W₅Si₃N (space group P6₃/mcm, hexagonal); DFT-r2SCAN; spin polarisation of the current, negative for the minority spin 0.00 %; lowest plasma frequency of any direction 3.21 eV; highest plasma frequency of any direction 4.41 eV; resistivity times mean free path 13.5 10⁻¹⁶ Ω m²; resistivity times mean free path, along the best axis 10.2 10⁻¹⁶ Ω m²; resistivity times mean free path, along the worst axis 16.1 10⁻¹⁶ Ω m²
MAX-phase Sc₂GaC; DFT-r2SCAN; spin polarisation of the current, negative for the minority spin 0.00 %; lowest plasma frequency of any direction 0.67 eV; highest plasma frequency of any direction 4.49 eV; resistivity times mean free path 21.7 10⁻¹⁶ Ω m²; resistivity times mean free path, along the best axis 15.0 10⁻¹⁶ Ω m²; resistivity times mean free path, along the worst axis 181.0 10⁻¹⁶ Ω m²
tetragonal ZrAl₃; DFT-r2SCAN; spin polarisation of the current, negative for the minority spin 0.00 %; lowest plasma frequency of any direction 3.52 eV; highest plasma frequency of any direction 4.85 eV; resistivity times mean free path 19.3 10⁻¹⁶ Ω m²; resistivity times mean free path, along the best axis 16.3 10⁻¹⁶ Ω m²; resistivity times mean free path, along the worst axis 30.9 10⁻¹⁶ Ω m²
AcNi2Ge2 (space group C2/c); DFT-r2SCAN; spin polarisation of the current, negative for the minority spin 0.00 %; lowest plasma frequency of any direction 2.89 eV; highest plasma frequency of any direction 3.40 eV; resistivity times mean free path 18.6 10⁻¹⁶ Ω m²; resistivity times mean free path, along the best axis 16.9 10⁻¹⁶ Ω m²; resistivity times mean free path, along the worst axis 20.5 10⁻¹⁶ Ω m²
Zr₅Si₂Sb₂ (space group Cmce, orthorhombic); DFT-r2SCAN; spin polarisation of the current, negative for the minority spin 0.00 %; lowest plasma frequency of any direction 1.75 eV; highest plasma frequency of any direction 2.11 eV; resistivity times mean free path 36.2 10⁻¹⁶ Ω m²; resistivity times mean free path, along the best axis 31.3 10⁻¹⁶ Ω m²; resistivity times mean free path, along the worst axis 48.8 10⁻¹⁶ Ω m²
ZrCoGe2 (space group P4/nmm); r2SCAN+rVV10; spin polarisation of the current, negative for the minority spin 0.00 %; root-mean-square Fermi velocity 4.72 10⁵ m/s; lowest plasma frequency of any direction 3.14 eV; resistivity times mean free path 15.8 10⁻¹⁶ Ω m²; resistivity times mean free path, along the best axis 13.6 10⁻¹⁶ Ω m²; resistivity times mean free path, along the worst axis 23.5 10⁻¹⁶ Ω m²
Ti₃C₂N (space group Immm, orthorhombic); DFT-r2SCAN; spin polarisation of the current, negative for the minority spin 0.00 %; lowest plasma frequency of any direction 5.09 eV; highest plasma frequency of any direction 5.68 eV; resistivity times mean free path 11.6 10⁻¹⁶ Ω m²; resistivity times mean free path, along the best axis 10.7 10⁻¹⁶ Ω m²; resistivity times mean free path, along the worst axis 12.3 10⁻¹⁶ Ω m²
Y3Te2 (space group Pnma); DFT-r2SCAN; spin polarisation of the current, negative for the minority spin 0.00 %; lowest plasma frequency of any direction 1.38 eV; highest plasma frequency of any direction 2.54 eV; resistivity times mean free path 47.3 10⁻¹⁶ Ω m²; resistivity times mean free path, along the best axis 26.8 10⁻¹⁶ Ω m²; resistivity times mean free path, along the worst axis 81.6 10⁻¹⁶ Ω m²
Sc3Pt2 (space group P4/mbm); r2SCAN+rVV10; spin polarisation of the current, negative for the minority spin 0.00 %; root-mean-square Fermi velocity 3.18 10⁵ m/s; lowest plasma frequency of any direction 2.48 eV; resistivity times mean free path 20.9 10⁻¹⁶ Ω m²; resistivity times mean free path, along the best axis 14.5 10⁻¹⁶ Ω m²; resistivity times mean free path, along the worst axis 26.7 10⁻¹⁶ Ω m²
SrPtIn4 (space group Cmcm); DFT-r2SCAN; spin polarisation of the current, negative for the minority spin 0.00 %; lowest plasma frequency of any direction 3.83 eV; highest plasma frequency of any direction 5.61 eV; resistivity times mean free path 18.3 10⁻¹⁶ Ω m²; resistivity times mean free path, along the best axis 14.0 10⁻¹⁶ Ω m²; resistivity times mean free path, along the worst axis 25.1 10⁻¹⁶ Ω m²
Y2AgAl3 (space group Cm); DFT-r2SCAN; spin polarisation of the current, negative for the minority spin 23 %; lowest plasma frequency of any direction 2.98 eV; highest plasma frequency of any direction 3.67 eV; resistivity times mean free path 21.2 10⁻¹⁶ Ω m²; resistivity times mean free path, along the best axis 17.3 10⁻¹⁶ Ω m²; resistivity times mean free path, along the worst axis 25.7 10⁻¹⁶ Ω m²
SrPtZn₄ (space group P6̄m2, hexagonal); DFT-r2SCAN; spin polarisation of the current, negative for the minority spin 0.00 %; lowest plasma frequency of any direction 4.75 eV; highest plasma frequency of any direction 6.96 eV; resistivity times mean free path 11.7 10⁻¹⁶ Ω m²; resistivity times mean free path, along the best axis 8.0 10⁻¹⁶ Ω m²; resistivity times mean free path, along the worst axis 15.4 10⁻¹⁶ Ω m²
Nb₃Mo₂ (space group P3̄m1, trigonal); r2SCAN+rVV10; spin polarisation of the current, negative for the minority spin 0.00 %; root-mean-square Fermi velocity 4.87 10⁵ m/s; lowest plasma frequency of any direction 4.58 eV; resistivity times mean free path 6.1 10⁻¹⁶ Ω m²; resistivity times mean free path, along the best axis 4.9 10⁻¹⁶ Ω m²; resistivity times mean free path, along the worst axis 11.8 10⁻¹⁶ Ω m²
Sc3TlB (space group Pm-3m); DFT-r2SCAN; spin polarisation of the current, negative for the minority spin 0.00 %; lowest plasma frequency of any direction 2.89 eV; highest plasma frequency of any direction 2.89 eV; resistivity times mean free path 19.0 10⁻¹⁶ Ω m²; resistivity times mean free path, along the best axis 19.0 10⁻¹⁶ Ω m²; resistivity times mean free path, along the worst axis 19.0 10⁻¹⁶ Ω m²
Ta₃S₄ (space group P6₃/m, hexagonal); DFT-r2SCAN; spin polarisation of the current, negative for the minority spin 0.00 %; lowest plasma frequency of any direction 0.80 eV; highest plasma frequency of any direction 3.16 eV; resistivity times mean free path 40.9 10⁻¹⁶ Ω m²; resistivity times mean free path, along the best axis 16.7 10⁻¹⁶ Ω m²; resistivity times mean free path, along the worst axis 149.4 10⁻¹⁶ Ω m²
Ti₃WC₄ (space group R3̄m, rhombohedral); DFT-r2SCAN; spin polarisation of the current, negative for the minority spin 0.00 %; lowest plasma frequency of any direction 4.36 eV; highest plasma frequency of any direction 4.39 eV; resistivity times mean free path 15.5 10⁻¹⁶ Ω m²; resistivity times mean free path, along the best axis 15.2 10⁻¹⁶ Ω m²; resistivity times mean free path, along the worst axis 16.2 10⁻¹⁶ Ω m²
HoPtAl (space group Pnma, orthorhombic); DFT-r2SCAN; spin polarisation of the current, negative for the minority spin 0.00 %; lowest plasma frequency of any direction 2.88 eV; highest plasma frequency of any direction 3.97 eV; resistivity times mean free path 19.8 10⁻¹⁶ Ω m²; resistivity times mean free path, along the best axis 16.8 10⁻¹⁶ Ω m²; resistivity times mean free path, along the worst axis 26.4 10⁻¹⁶ Ω m²
Nb₄Ru (space group C2/m, monoclinic); DFT-r2SCAN; spin polarisation of the current, negative for the minority spin 0.00 %; lowest plasma frequency of any direction 5.33 eV; highest plasma frequency of any direction 6.37 eV; resistivity times mean free path 8.7 10⁻¹⁶ Ω m²; resistivity times mean free path, along the best axis 7.3 10⁻¹⁶ Ω m²; resistivity times mean free path, along the worst axis 10.5 10⁻¹⁶ Ω m²
Sn₄SbTe₇ (space group P3̄m1, trigonal); r2SCAN+rVV10; spin polarisation of the current, negative for the minority spin 0.00 %; root-mean-square Fermi velocity 4.27 10⁵ m/s; lowest plasma frequency of any direction 2.08 eV; resistivity times mean free path 35.0 10⁻¹⁶ Ω m²; resistivity times mean free path, along the best axis 31.1 10⁻¹⁶ Ω m²; resistivity times mean free path, along the worst axis 46.8 10⁻¹⁶ Ω m²
YTlSn (space group Cmcm, orthorhombic); r2SCAN+rVV10; spin polarisation of the current, negative for the minority spin 0.00 %; root-mean-square Fermi velocity 6.79 10⁵ m/s; lowest plasma frequency of any direction 3.99 eV; resistivity times mean free path 15.3 10⁻¹⁶ Ω m²; resistivity times mean free path, along the best axis 10.0 10⁻¹⁶ Ω m²; resistivity times mean free path, along the worst axis 21.7 10⁻¹⁶ Ω m²
La₂Ni₂Te (space group P6̄m2, hexagonal); r2SCAN+rVV10; spin polarisation of the current, negative for the minority spin 0.00 %; root-mean-square Fermi velocity 2.26 10⁵ m/s; lowest plasma frequency of any direction 1.27 eV; resistivity times mean free path 24.6 10⁻¹⁶ Ω m²; resistivity times mean free path, along the best axis 19.1 10⁻¹⁶ Ω m²; resistivity times mean free path, along the worst axis 58.5 10⁻¹⁶ Ω m²
ZrNbB₂ (space group Amm2, orthorhombic); DFT-r2SCAN; spin polarisation of the current, negative for the minority spin 0.00 %; lowest plasma frequency of any direction 3.25 eV; highest plasma frequency of any direction 6.41 eV; resistivity times mean free path 13.0 10⁻¹⁶ Ω m²; resistivity times mean free path, along the best axis 7.0 10⁻¹⁶ Ω m²; resistivity times mean free path, along the worst axis 24.1 10⁻¹⁶ Ω m²
V₄GaC₃ (space group P6₃/mmc, hexagonal); DFT-r2SCAN; spin polarisation of the current, negative for the minority spin 0.00 %; lowest plasma frequency of any direction 1.40 eV; highest plasma frequency of any direction 2.99 eV; resistivity times mean free path 22.2 10⁻¹⁶ Ω m²; resistivity times mean free path, along the best axis 17.3 10⁻¹⁶ Ω m²; resistivity times mean free path, along the worst axis 52.3 10⁻¹⁶ Ω m²
HfTiN2 (space group R-3m); DFT-r2SCAN; spin polarisation of the current, negative for the minority spin 0.00 %; lowest plasma frequency of any direction 6.27 eV; highest plasma frequency of any direction 7.31 eV; resistivity times mean free path 7.5 10⁻¹⁶ Ω m²; resistivity times mean free path, along the best axis 7.0 10⁻¹⁶ Ω m²; resistivity times mean free path, along the worst axis 8.7 10⁻¹⁶ Ω m²
Hf₂ZrSi₂ (space group P4/mbm, tetragonal); DFT-r2SCAN; spin polarisation of the current, negative for the minority spin 0.00 %; lowest plasma frequency of any direction 3.50 eV; highest plasma frequency of any direction 4.10 eV; resistivity times mean free path 13.8 10⁻¹⁶ Ω m²; resistivity times mean free path, along the best axis 11.3 10⁻¹⁶ Ω m²; resistivity times mean free path, along the worst axis 15.6 10⁻¹⁶ Ω m²
PdTe2 (space group P-3m1); DFT-r2SCAN; spin polarisation of the current, negative for the minority spin 0.00 %; lowest plasma frequency of any direction 5.38 eV; highest plasma frequency of any direction 5.87 eV; resistivity times mean free path 13.1 10⁻¹⁶ Ω m²; resistivity times mean free path, along the best axis 12.6 10⁻¹⁶ Ω m²; resistivity times mean free path, along the worst axis 14.2 10⁻¹⁶ Ω m²
V₃C (space group P6₃22, hexagonal); DFT-r2SCAN; spin polarisation of the current, negative for the minority spin 0.00 %; lowest plasma frequency of any direction 2.61 eV; highest plasma frequency of any direction 3.80 eV; resistivity times mean free path 13.9 10⁻¹⁶ Ω m²; resistivity times mean free path, along the best axis 9.8 10⁻¹⁶ Ω m²; resistivity times mean free path, along the worst axis 17.6 10⁻¹⁶ Ω m²
FeB₄ (space group Pnnm, orthorhombic); DFT-r2SCAN; spin polarisation of the current, negative for the minority spin 0.00 %; lowest plasma frequency of any direction 2.37 eV; highest plasma frequency of any direction 3.24 eV; resistivity times mean free path 19.4 10⁻¹⁶ Ω m²; resistivity times mean free path, along the best axis 16.9 10⁻¹⁶ Ω m²; resistivity times mean free path, along the worst axis 27.4 10⁻¹⁶ Ω m²
ZrAuGa (space group P6̄m2, hexagonal); DFT-r2SCAN; spin polarisation of the current, negative for the minority spin 0.00 %; lowest plasma frequency of any direction 1.92 eV; highest plasma frequency of any direction 2.42 eV; resistivity times mean free path 40.4 10⁻¹⁶ Ω m²; resistivity times mean free path, along the best axis 37.2 10⁻¹⁶ Ω m²; resistivity times mean free path, along the worst axis 42.2 10⁻¹⁶ Ω m²
Hf₄SbN₃ (space group P6₃/mmc, hexagonal); DFT-r2SCAN; spin polarisation of the current, negative for the minority spin 0.00 %; lowest plasma frequency of any direction 3.31 eV; highest plasma frequency of any direction 4.39 eV; resistivity times mean free path 16.4 10⁻¹⁶ Ω m²; resistivity times mean free path, along the best axis 13.5 10⁻¹⁶ Ω m²; resistivity times mean free path, along the worst axis 28.6 10⁻¹⁶ Ω m²
MgB (space group R3̄m, rhombohedral); r2SCAN+rVV10; spin polarisation of the current, negative for the minority spin 0.00 %; root-mean-square Fermi velocity 8.34 10⁵ m/s; lowest plasma frequency of any direction 5.00 eV; resistivity times mean free path 13.5 10⁻¹⁶ Ω m²; resistivity times mean free path, along the best axis 12.2 10⁻¹⁶ Ω m²; resistivity times mean free path, along the worst axis 17.4 10⁻¹⁶ Ω m²
GaSn₂Bi (space group R3m, rhombohedral); DFT-r2SCAN; spin polarisation of the current, negative for the minority spin 0.00 %; lowest plasma frequency of any direction 0.83 eV; highest plasma frequency of any direction 1.09 eV; resistivity times mean free path 255.5 10⁻¹⁶ Ω m²; resistivity times mean free path, along the best axis 221.7 10⁻¹⁶ Ω m²; resistivity times mean free path, along the worst axis 367.4 10⁻¹⁶ Ω m²